First-principles data

4H-silicon carbide, Au-for-Si substitution, 4H structure, defect on Si_h with net charge -1 and 2 unpaired electrons, carrier scattering not included, mean over crystal directions by r2SCAN + T-matrix and Boltzmann transport (remark: this method missed its lab check on dopants that give free carriers; the defect's scattering is probably a little low; leaves out scattering by the defect's spin or reorientation; rough, as it's largely extrapolated to long waves; the force constants are rough; sensitive to a small gap between the defect's levels) -> lattice thermal conductivity at 300 K (1e21 defects/cm³) 20.7 W/(m K)
2H-aluminum nitride, Pt-for-Al substitution, neutral defect with 3 unpaired electrons, concentration 1 × 10²⁰ cm⁻³, directionally averaged by PBEsol (partly with r2SCAN force constants) + T-matrix and Boltzmann transport (remark: the same calculation in r2SCAN missed its lab check; leaves out scattering by the defect's spin or reorientation) -> lattice thermal conductivity at 300 K (free paths limited by boundaries to 20 nm) 28.4 W/(m K), lattice thermal conductivity at 300 K (free paths limited by boundaries to 100 nm) 59.5 W/(m K), lattice thermal conductivity at 300 K (free paths limited by boundaries to 1000 nm) 90.7 W/(m K)
alpha-gallium(III) oxide (space group R-3c, #167), In-for-Ga substitution, direction-averaged, at a neutral defect density of 1e20 cm^-3 by r2SCAN + T-matrix and Boltzmann transport (remark: this method missed its lab check) -> lattice thermal conductivity at 300 K (with only the defect's mass change) 15.8 W/(m K), lattice thermal conductivity at 300 K (with only the defect's force-constant change) 16.0 W/(m K)
alpha-aluminum oxide (space group R-3c, #167), In-for-Al substitution, charge state -2, off-center In, phonon-carrier scattering neglected, directionally averaged by HSE06 (partly with r2SCAN force constants) + T-matrix and Boltzmann transport (remark: the same calculation in r2SCAN missed its lab check on dopants that give free carriers; the defect's scattering is probably a little low; may not be converged in the phonon mesh) -> lattice thermal conductivity at 300 K (1e17 defects/cm³) 37.3 W/(m K), lattice thermal conductivity at 300 K (1e18 defects/cm³) 36.9 W/(m K), lattice thermal conductivity at 300 K (1e19 defects/cm³) 34.4 W/(m K), lattice thermal conductivity at 300 K (1e20 defects/cm³) 24.1 W/(m K), lattice thermal conductivity at 300 K (1e21 defects/cm³) 10.6 W/(m K)
indium gallium zinc oxide (space group R3m, #160), Na-for-Zn substitution, ordered structure, -1 charge state, defect concentration 1×10²⁰ cm⁻³, electron-phonon scattering neglected by r2SCAN + T-matrix and Boltzmann transport (remark: this method missed its lab check on dopants that give free carriers; the defect's scattering is probably a little low; the change in the bonds probably reaches beyond the atoms calculated; the real, disordered material conducts heat much less well) -> lattice thermal conductivity at 300 K (perpendicular to c) 24.9 W/(m K), lattice thermal conductivity at 300 K (along c) 18.7 W/(m K)